Computed values

Within r2SCAN+U+rVV10, Mn3(SeO3)4 (#2) is found to have a net spin moment of 0.68 μB per atom.
Within r²SCAN, Ni5AlSi2 (#55) is found to have a PDOS(E_F) of nickel 3d orbitals per eV per atom of Ni of 0.54, a PDOS(E_F) of aluminum 3p orbitals per eV per atom of Al of 0.15 and a PDOS(E_F) of silicon 3p orbitals per eV per atom of Si of 0.34.
Within r²SCAN, K2HgCl4·H2O (#55) is found to have a bulk modulus B_0 of 18 GPa.
ordered Hf0.5Ti0.5Zn3 (#187) was studied in r²SCAN, where its principal EFG component V_zz at the Hf site equals 12.1 ×10²¹ V/m², its η_Q(Hf) equals 0.00, its abs(C_Q) for Hf equals 986 MHz, its highest Hf NQR frequency equals 211 MHz, its principal EFG component V_zz at the Ti site equals 1.39 ×10²¹ V/m² and its η_Q(Ti) equals 0.00.
Sc3Ir2Ga (P4/mmm) was studied in r²SCAN, where its ε_2 at 3 eV excluding the intraband (Drude) term equals 10 and its ε_2 at 5 eV excluding the intraband (Drude) term equals 15.
ordered K0.5Na0.5FeCl3 (#15) was studied in r2SCAN+U+rVV10, where its average Bader volume of K equals 20.6 Å³, its average Bader volume of Na equals 9.0 Å³, its average Bader volume of Fe equals 13.5 Å³ and its average Bader volume of Cl equals 33.2 Å³.
ordered Sr0.25Ca0.75TiO3 (#6) was studied in r²SCAN, where its m_e* along b equals 0.61 m₀, its electron effective mass m_e* at 8° to [10−1] equals 1.1 m₀ and its electron effective mass m_e* at 8° to [101] equals 1.3 m₀.
CsPuRuO6 (#74) was studied in r2SCAN+U, where its energy above hull (E_hull) equals 112 meV/atom and its mass per unit volume equals 6.44 g cm⁻³.
C2H10CdCl4N2 (P21/c) was studied in r2SCAN+rVV10, where its nearest-neighbour bond length d(N–H) equals 1.03 angstrom, its nearest-neighbour bond length d(H–C) equals 1.09 angstrom, its nearest-neighbour bond length d(H–Cl) equals 2.16 angstrom and its nearest-neighbour bond length d(Cd–Cl) equals 2.58 angstrom.
Within r²SCAN, SrCoOSe (P63mc) is found to have a Weiss temperature of -172 K.
RbLuTe2 (P63/mmc) was studied in r2SCAN+rVV10, where its formation energy equals -1.56 eV atom⁻¹.
Na3Tl2NbSe6 (C2/m) was studied in r2SCAN+rVV10, where its ε_2 at 3 eV excluding the intraband (Drude) term equals 3.6 and its ε_2 at 5 eV excluding the intraband (Drude) term equals 9.2.
AgTaO(SeO3)2 (#63) was studied in r2SCAN+rVV10 shifted to the HSE06 gap, where its refractive index n_a at 589 nm equals 1.97, its index of refraction for b-polarized light (589 nm) equals 2.15 and its index of refraction for c-polarized light (589 nm) equals 2.19.
BiMn6O8(PO4) (#216) was studied in r2SCAN+U, where its reflectance at 450 nm equals 15 %, its reflectance at 550 nm equals 20 %, its reflectance at 633 nm equals 16 % and its reflectance at 650 nm equals 15 %.
BaRh12B6 (#166) was studied in r²SCAN, where its PDOS(E_F) of barium 5d orbitals per eV per atom of Ba equals 0.21, its PDOS(E_F) of rhodium 4d orbitals per eV per atom of Rh equals 1.08 and its PDOS(E_F) of boron 2p orbitals per eV per atom of B equals 0.14.
Within r²SCAN, CaAgSn3 (#65) is found to have a volume per atom of 27.2 A^3/atom.
Sb2OSeS (#12) was studied in r2SCAN with spin–orbit coupling, where its band gap E_g including spin-orbit coupling (r2SCAN) equals 1.21 eV.
Ca2Al3Sn (#166) was studied in r²SCAN, where its distance between nearest aluminum atoms equals 2.79 angstrom, its nearest-neighbour bond length d(Al–Sn) equals 2.98 angstrom and its nearest-neighbour bond length d(Ca–Sn) equals 3.30 angstrom.
Within r2SCAN+U+rVV10, KZnVCl6 (#15) is found to have a net spin moment of 0.00 μB per atom.
LaC2BrO6 (#15) was studied in r²SCAN, where its electron effective mass along a direction 15° from the reciprocal axis c* equals 3.4 m₀, its electron effective mass at 15° from the a axis equals 24 m₀ and its m_e* along b equals 30 m₀.
Within r²SCAN, RbCrUO6(OH)·H2O (P21/c) is found to have a m_e* along b of 3.2 m₀ and an electron effective mass along the c axis of 10 m₀.
ordered Y2Ge0.25Si0.75Se (#166) was studied in r²SCAN, where its formation energy equals -1.54 eV atom⁻¹.
Within r²SCAN, Sc2CuAuC (P4/mmm) is found to have a number of electrons in occupied 2p states per C atom of 3.7 and a carbon 2p band centre (filled states only, Fermi level at zero) of -3.18 eV.
Within r²SCAN, K2Pt(CN)4I2 (P21/c) is found to have a density-of-states mass of conduction electrons of 2.2 m₀, an electron effective density of states (Nc) at 300 K of 8.1e+19 cm⁻³, a spacing of the two lowest CBs of 0.06 eV, an effective mass (holes) of 1.9 m₀, a valence band DOS mass of 4.1 m₀ and an effective valence band density of states (300 K) of 2e+20 cm⁻³.